formula; case; theory; remark; net Ru deposition per ALD cycle at 200 °C [atoms/nm²]; net Ru deposition per ALD cycle at 300 °C [atoms/nm²]; net Ru deposition per ALD cycle at 400 °C [atoms/nm²]
Ru growth on Ru(10-15) by thermal ALD, half-cycle A: Ru(tmm)(CO)3, half-cycle B: O3; doses: 10 Pa for 2 s then 100 Pa for 10 s, with 5 s purges, tmm: trimethylenemethane; a mean-field microkinetic model on optB88-vdW//rev-vdW-DF2 (worse than guessing on published processes); "this model missed its lab check; every site acts as a step edge in the model; the precursor already loosens a ligand as it lands; the model has no sink for the precursor's carbon, so any that stays limits growth; saturation is unsure, as dense layers rebuild the surface; self-limited growth"; 5.8; 7.0; 5.9